Calculated properties

[DFT-r2SCAN] amorphous InGaZnO4, O atom (neighbours Ga at 1.85 Å (which has 5 O), Ga at 1.89 Å (5 O), Zn at 1.92 Å (5 O); 3.03 Å from the defect) at an O vacancy holding two H (charge 0; as two H on metals; the missing O was bonded to 1 Ga and 2 Zn; nearest metals Zn at 1.5 Å, Zn at 2.7 Å, Zn at 2.8 Å, Zn at 3.5 Å and Ga at 3.5 Å) (remark: such values missed their lab check; a learned potential made the glass; the structure isn't a minimum in HSE06; includes a lasting rearrangement of the glass): ¹⁷O QCC (C_Q) = 5.23 MHz, EFG tensor asymmetry = 0.26